| formula | symmetry | case | method | remark | minimum optical phonon frequency ω_min at the Γ point (imaginary modes negative) [1/cm] |
|---|---|---|---|---|---|
| SrYMg4Pt2 intermetallic | #38 | - | PBEsol | - | 56.06 |
| tantalum gallium boride (Ta4GaB) | #124 | - | PET-OMAD-S (machine-learned potential) | - | 70.65 |
| sodium scandium titanium oxide (Na2ScTiO4) | #10 | - | MACE-MPA-0 (machine-learned potential) | - | 154.6 |
| indium(III) tungstate (In2W3O12) | #60 | (001)-plane biaxial strain: +1.5% | PBEsol | - | 29.16 |
| hafnium tantalum tungsten carbide (HfTaW2C4) | #12 | - | PET-OMat-S (machine-learned potential) | - | 70.44 |
| scheelite lutetium orthoniobate | #88 | - | PET-OMat-S (machine-learned potential) | - | 102.2 |
| PdCdIn4 intermetallic | #123 | - | PBEsol | - | 62.99 |
| C12H4F4Cl2O2 | P-1 | - | PET-OMat-S+D3(BJ) (machine-learned potential) | doubtful: it relaxed to a cell whose proportions differ from the given one's by over 8% | 44.34 |
| Co2Pd3Ni intermetallic | #12 | - | EAM (force field) | - | 103.8 |
| beta-USi2 | P6/mmm | +3% biaxial strain in the (10-10) plane, other dimensions held | PBEsol | - | 161.0 |
| potassium rhenium fluoride (KReF6) | #225 | - | SevenNet-0 (machine-learned potential) | - | -42.45 |
| lithium mercury thallium sulfide (LiHg2TlS4) | #121 | - | PBEsol | - | 30.06 |